- fragmentation of surface-bound Mo(NH)(OH)Cl2 into surface-bound Mo(NH)Cl2 and OH on the (001) face of beta-Mo2N terminated by molybdenum and nitrogen: r²SCAN+rVV10//rev-vdW-DF2 (remark: the same calculation in rev-vdW-DF2 missed its lab check; the program warned about an electronic state) Ea from the adsorbed reactant 1.24 eV
- (CH3)3CNH2_ads → (CH3)3CNH_ads + H_ads on silicon-terminated tetragonal WSi2(112): r²SCAN+rVV10//rev-vdW-DF2 (remark: the same calculation in rev-vdW-DF2 missed its lab check) Ea from the adsorbed reactant 1.09 eV, Ea,app (from the gas-phase reactant) -0.48 eV
- H-transfer step from adsorbed RuH(PF2) to the Ru(0001) surface, RuH(PF2)* → Ru(PF2)* + H*: optB88-vdW//rev-vdW-DF2 (remark: the same calculation in rev-vdW-DF2 missed its lab check) Ea from the adsorbed reactant 0.16 eV
- H-elimination step cyclo[CH2CH2CH2CH2CH2CH2]* → cyclo[CH2CH2CH2CH2CH2CH]* + H* on an Mo(111) slab: rev-vdW-DF2 (remark: this method missed its lab check) Ea from the adsorbed reactant 0.57 eV, Ea,app (from the gas-phase reactant) -0.03 eV
- reaction Ir(cod)(Cp)* → Ir(cyclo[CCHCHCHCH])(cod)* + H* on Ir(111), cod: 1,5-cyclooctadiene: RPBE//rev-vdW-DF2 (remark: the barrier may be too low, as DFT didn't follow the whole path; the reactant is unbound in this method, so this means little) Ea from the adsorbed reactant 0.04 eV
- SiI3OC(CH3)(CHC(CH3)(O))* → SiI2OC(CH3)(CHC(CH3)(O))* + I* on the Si-terminated (011) surface of MnP-type RhSi (b < a < c): RPBE//rev-vdW-DF2 (remark: a lower, chelated state may have been missed) Ea from the adsorbed reactant 0.32 eV
- the reaction CH2CNH* → CH2CN* + H* on Cu(111): r²SCAN+rVV10//rev-vdW-DF2 (remark: the same calculation in rev-vdW-DF2 missed its lab check) Ea from the adsorbed reactant 0.97 eV, Ea,app (from the gas-phase reactant) -0.22 eV
- CHCCH* fragmentation step giving CHC* + CH* on an Rh(111) slab: RPBE//rev-vdW-DF2 Ea from the adsorbed reactant 1.31 eV
- the reaction CH3CHC* → CH2CHC* + H* on Si-terminated C49-TiSi2(021) (axes a < c < b): RPBE//rev-vdW-DF2 Ea from the adsorbed reactant 1.03 eV
- reaction SiHOH* → OH* + SiH* on Mo/Si-terminated tetragonal MoSi2(110): rev-vdW-DF2 (remark: this method missed its lab check) Ea from the adsorbed reactant 0.98 eV
- reaction RhCp(CO)2* → Rh(cyclo[CCHCHCHCH])(CO)2* + H* on Al/Rh-terminated RhAl(110): rev-vdW-DF2 (remark: this method missed its lab check) Ea from the adsorbed reactant 0.75 eV, Ea,app (from the gas-phase reactant) -1.89 eV
- CH3CH2CHC* → CH3CHCHC* + H* on the Ni/Si-terminated NiSi(010) surface (lattice parameters b < a < c): r²SCAN+rVV10//rev-vdW-DF2 (remark: the same calculation in rev-vdW-DF2 missed its lab check) Ea from the adsorbed reactant 0.78 eV